formula; symmetry; system; method; intragrain lattice thermal conductivity along a for a grain size of 100 nm [W m⁻¹ K⁻¹]; b-axis κph within one 100 nm crystallite [W m⁻¹ K⁻¹]; c-axis lattice thermal conductivity of a single 100 nm grain [W m⁻¹ K⁻¹]
Ca2Ti3O8; C2/m; temp. 300 K; r2SCAN meta-GGA; 2.1; 2.6; 2.9
orthorhombic SiAs2; Pbam; at 300 K; r2SCAN+rVV10; 2.8; 0.88; 21
MgMn5O8; I-4m2; at 300 K; r2SCAN+U; 9.6; 9.6; 4.6
BaSr2CaSe4; P2/m; at 300 K; r2SCAN+rVV10; 3.0; 3.5; 3.0
HoSF; P4/nmm; temp. 600 K; r2SCAN meta-GGA; 2.3; 2.3; 1.7
Mg3CrN4; Pmn21; at 300 K; r2SCAN meta-GGA; 14; 11; 16
AuAlS2; R-3m; at 300 K; r2SCAN meta-GGA; 9.2; 9.2; 9.6
BiSe2; C2/m; temp. 300 K; r2SCAN+rVV10; 0.79; 1.7; 0.89
Ca2MnTaO6; P21/m; temp. 300 K; r2SCAN+U; 3.4; 4.3; 3.2
Ba2TaMoN5; Cmc21; at 600 K; r2SCAN meta-GGA; 2.8; 0.79; 0.88
SrAg2SnSeS3; P1; temp. 300 K; r2SCAN+rVV10; 0.47; 0.47; 0.52
Ba3Mn2ZrO9; P63/mmc; at 600 K; r2SCAN+U; 2.4; 2.4; 2.7
YAlTiO5; Pbam; temp. 600 K; r2SCAN meta-GGA; 2.6; 3.9; 3.7
VP4; C2/c; temp. 300 K; r2SCAN meta-GGA; 19; 9.0; 13
CaVF4; C2/c; temp. 300 K; r2SCAN+U; 2.6; 2.5; 2.5
BaNi(PO4)2; P-3; temp. 300 K; r2SCAN+U; 4.4; 4.4; 1.7
BeCdSn2P4; I-4; temp. 600 K; r2SCAN meta-GGA; 3.7; 3.7; 3.0
Ba2MgSi2O7; P-421m; temp. 600 K; r2SCAN meta-GGA; 2.0; 2.0; 1.2
Al3CrO6; Pc; temp. 600 K; r2SCAN+U; 8.4; 8.2; 8.2
CoIn2GeO6; R3; temp. 600 K; r2SCAN+U; 3.3; 3.3; 3.0
CdIn4As4Se; R3m; at 600 K; r2SCAN+rVV10; 2.6; 2.6; 1.8
LiBeSb; P63mc; temp. 300 K; r2SCAN meta-GGA; 5.9; 5.9; 6.6
KGdPdO3; C2/m; temp. 300 K; r2SCAN meta-GGA; 3.2; 3.4; 1.1
Sr3GdRhO6; R-3c; at 600 K; r2SCAN meta-GGA; 1.8; 1.8; 3.0
YP5; P21/m; temp. 600 K; r2SCAN meta-GGA; 2.4; 3.9; 3.4
ordered CuIn0.5Ga0.5Se2; I-4; temp. 300 K; r2SCAN meta-GGA; 2.6; 2.6; 2.5
Sr3BN3; P4/mmm; temp. 300 K; r2SCAN meta-GGA; 4.2; 4.2; 2.6
Cu8O7; Cm; temp. 300 K; r2SCAN meta-GGA; 4.9; 8.5; 4.5
MgGaF5; P212121; at 300 K; r2SCAN meta-GGA; 3.6; 3.7; 2.1
BaCaGe; P4/nmm; temp. 300 K; r2SCAN meta-GGA; 1.7; 1.7; 0.81
NiPtHfO6; P42nm; temp. 600 K; r2SCAN+U; 2.7; 2.7; 2.1
CuNbO3F; P-1; temp. 600 K; r2SCAN meta-GGA; 3.5; 2.3; 3.6